Computed values

Formula; Case; Functional; Remark; Result
Ti_2 on single-layer MoTe2; most stable configuration found, no reaction with the surface; rev-vdW-DF2; "the same calculation in r2SCAN+rVV10 missed its lab check; its magnetic state differs between methods"; "binding energy per atom against isolated adatoms (positive if bound) 0.52 eV; energy to detach one atom as an isolated adatom 1.03 eV; energy per atom relative to the bulk metal 2.85 eV; binding energy per atom against free atoms (positive if bound) 2.54 eV"
a 3-atom Fe cluster on α-cristobalite SiO2(101) with 4.9 single silanols per nm²; lowest form found, unreacted with the surface; rev-vdW-DF2; "the same calculation in r2SCAN+rVV10 missed its lab check; rests on an intact structure that is metastable against reacting with the surface"; "binding energy per atom against isolated adatoms (positive if bound) 1.43 eV; energy per atom relative to the bulk metal 2.95 eV; binding energy per atom against free atoms (positive if bound) 2.08 eV"
a 3-atom Zn cluster on θ-TaN(0001), with a full layer of NH in the places of the next N; lowest form found, unreacted with the surface; r2SCAN+rVV10; "this method missed its lab check; the program warned about an electronic state; the slab's magnetism may be an artefact; a cluster changed between flat and heaped in this method; an idealized termination"; "binding energy per atom against isolated adatoms (positive if bound) 0.21 eV; energy to detach one atom as an isolated adatom 0.48 eV; energy per atom relative to the bulk metal 1.28 eV; binding energy per atom against free atoms (positive if bound) 0.41 eV"
a 2-atom W cluster on bare GaN(10-10); lowest form found, unreacted with the surface; rev-vdW-DF2; "the same calculation in r2SCAN+rVV10 missed its lab check; the intact adatom is only metastable; rests on an intact structure that is metastable against reacting with the surface"; "binding energy per atom against isolated adatoms (positive if bound) 0.62 eV; energy to detach one atom as an isolated adatom 1.25 eV"
a 2-atom Nb cluster on bare NiAl(110); lowest form found, unreacted with the surface; r2SCAN+rVV10; this method missed its lab check; "binding energy per atom against isolated adatoms (positive if bound) 0.58 eV; energy to detach one atom as an isolated adatom 1.16 eV; energy per atom relative to the bulk metal 1.88 eV; binding energy per atom against free atoms (positive if bound) 4.88 eV"
cluster of 2 Ta atoms on W(110) precovered with 0.5 ML of O at threefold sites in a (2×1) pattern; energetically lowest form found, including reactive binding to the surface; RPBE; "the same calculation in r2SCAN+rVV10 missed its lab check; it reacts with the surface, and a lower structure may well be missing"; "binding energy per atom against isolated adatoms (positive if bound) 1.01 eV; energy per atom relative to the bulk metal 0.06 eV; binding energy per atom against free atoms (positive if bound) 7.42 eV"
a 3-atom W cluster on Si(111), with one CH3 on each top Si atom; lowest form found, unreacted with the surface; r2SCAN+rVV10; "this method missed its lab check; may include a change of the surface itself; the intact adatom is only metastable; rests on an intact structure that is metastable against reacting with the surface; the flat form isn't level"; "binding energy per atom against isolated adatoms (positive if bound) 2.70 eV; energy to detach one atom as an isolated adatom 4.29 eV"
Mn_5/β-Si3N4(10-10) with surface NH2 and NH densities of 4.5 and 4.5 nm⁻², respectively; most stable configuration found, no reaction with the surface; rev-vdW-DF2; the same calculation in r2SCAN+rVV10 missed its lab check; "binding energy per atom against isolated adatoms (positive if bound) 1.11 eV; binding energy per atom against free atoms (positive if bound) 1.72 eV; energy to split into adsorbed clusters of 3 and 2 atoms 2.53 eV"
cluster of 5 Au atoms on Mo(110) precovered with 0.5 ML of O at threefold sites in a (2×1) pattern; most stable configuration found, no reaction with the surface; RPBE; "the same calculation in r2SCAN+rVV10 missed its lab check; a larger cell may hold a lower, longer shape"; "binding energy per atom against isolated adatoms (positive if bound) 0.02 eV; energy to detach one atom as an isolated adatom -0.10 eV; energy per atom relative to the bulk metal 0.22 eV; binding energy per atom against free atoms (positive if bound) 2.24 eV; energy to split into adsorbed clusters of 3 and 2 atoms -0.33 eV"
adsorbed gold cluster of 4 atoms on clean InP(110); most stable configuration found, no reaction with the surface; r2SCAN+rVV10; "this method missed its lab check; rests on an intact structure that is metastable against reacting with the surface; the flat form isn't level"; "binding energy per atom against isolated adatoms (positive if bound) 0.58 eV; energy to detach one atom as an isolated adatom 0.72 eV; energy per atom relative to the bulk metal 0.62 eV; binding energy per atom against free atoms (positive if bound) 3.20 eV; energy to split into adsorbed clusters of 2 and 2 atoms 0.13 eV"
adsorbed iron cluster of 6 atoms on clean TaC(100); most stable configuration found, no reaction with the surface; RPBE; "the same calculation in r2SCAN+rVV10 missed its lab check; a larger cell may hold a lower, longer shape"; "binding energy per atom against isolated adatoms (positive if bound) 0.80 eV; energy to detach one atom as an isolated adatom 0.74 eV; energy per atom relative to the bulk metal 0.86 eV; binding energy per atom against free atoms (positive if bound) 3.41 eV; energy to split into adsorbed clusters of 4 and 2 atoms 0.77 eV; energy to split into adsorbed clusters of 3 and 3 atoms 1.28 eV"
a 2-atom Mg cluster on bare TiC(100); lowest form found, unreacted with the surface; r2SCAN+rVV10; this method missed its lab check; "binding energy per atom against isolated adatoms (positive if bound) 0.26 eV; energy to detach one atom as an isolated adatom 0.52 eV; energy per atom relative to the bulk metal 0.39 eV; binding energy per atom against free atoms (positive if bound) 1.43 eV"
2-atom Mn cluster on clean TiSi2(001) in the C54 structure; most stable configuration found, no reaction with the surface; PBEsol; "the same calculation in r2SCAN+rVV10 missed its lab check; rests on an intact structure that is metastable against reacting with the surface; the thin slab distorts; the surface is metastable, as it has a lower form"; "binding energy per atom against isolated adatoms (positive if bound) 0.42 eV; energy to detach one atom as an isolated adatom 0.84 eV; binding energy per atom against free atoms (positive if bound) 3.50 eV"
Nb_2 on single-layer WS2; most stable configuration found, no reaction with the surface; r2SCAN+rVV10; "this method missed its lab check; the intact adatom is only metastable"; "binding energy per atom against isolated adatoms (positive if bound) 1.03 eV; energy to detach one atom as an isolated adatom 2.07 eV"
Ag_5 on bare CoSi2(111) terminated by a Si-Co-Si trilayer; most stable configuration found, no reaction with the surface; RPBE; the same calculation in r2SCAN+rVV10 missed its lab check; "binding energy per atom against isolated adatoms (positive if bound) -0.30 eV; energy to detach one atom as an isolated adatom -0.30 eV; energy per atom relative to the bulk metal -0.06 eV; binding energy per atom against free atoms (positive if bound) 2.07 eV; energy to split into adsorbed clusters of 3 and 2 atoms -0.14 eV"